{"compound": "RuTeSe", "space_group": "P213", "system": "wavelength: 670, thickness: 2500, diameter: 30, bias: 5, gap: HSE06, bands: semilocal", "method": "HSE06, with r²SCAN's spin-orbit correction", "computed photodiode E_g [eV]": 1.23}
{"compound": "Na3Bi4O4Cl7", "space_group": "I4/mmm", "system": "wavelength: 248, thickness: 2000, diameter: 80, bias: 5, gap: HSE06, bands: semilocal", "method": "HSE06, with r²SCAN's spin-orbit correction", "computed photodiode E_g [eV]": 2.81}